When an isolated sheet of GeSe (+4.8% uniaxial strain along the shortest lattice vector) is calculated with PBEsol (remark: doubtful: the k-points may have missed a band edge, or a crossing of bands), the ionization potential is 4.37 eV.
We ran RPBE on a sheet of CrSiTe3 and found that its ionization potential is 4.79 eV.
We ran PBE on an isolated sheet of ZrSn$_3$S$_8$ (uniaxial ΔL/L$_0$ = +1.5% along the in-plane direction orthogonal to a shortest lattice vector) and found that its ionization potential is 6.61 eV.
We ran PW91 on an isolated sheet of GeSSe (+1.5% in-plane biaxial strain) (remark: doubtful) and found that its ionization potential is 6.29 eV.
When an isolated sheet of MoSeTe is calculated with PBEsol (remark: doubtful), the ionization potential is 4.26 eV.
We ran HSE06 on an isolated sheet of AsSbSeTe$_2$ (+1.5% in-plane biaxial strain) and found that its ionization potential is 5.39 eV.
When an isolated sheet of Ga$_4$Te$_2$SeS is calculated with r2SCAN (remark: doubtful), the ionization potential is 5.33 eV.
We ran HSE06 on a sheet of TiSeTe (remark: doubtful) and found that its ionization potential is 5.62 eV.
When an isolated sheet of SnSSe is calculated with PBE (remark: doubtful), the ionization potential is 6.09 eV.
When an isolated sheet of Al$_2$NCl (+0.75% in-plane biaxial strain) is calculated with HSE06+D3(BJ), the ionization potential is 5.98 eV.
When a sheet of SnBiGaSe4 is calculated with PBE (remark: doubtful), the ionization potential is 5.37 eV.
When an isolated sheet of MoWS$_4$ is calculated with PBE, the ionization potential is 5.80 eV.
We ran PBE+D3(BJ) on an isolated sheet of In$_4$Se$_3$S (remark: doubtful) and found that its ionization potential is 6.14 eV.
We ran rSCAN on a sheet of CuF2 and found that its ionization potential is 8.00 eV.
We ran r2SCAN on an isolated sheet of CoCl$_2$ (-1.5% uniaxial strain along the shortest lattice vector) and found that its ionization potential is 6.91 eV.
When an isolated sheet of Bi$_2$Te$_2$Se (+2% in-plane biaxial strain) is calculated with HSE06@PBE, the ionization potential is 5.80 eV.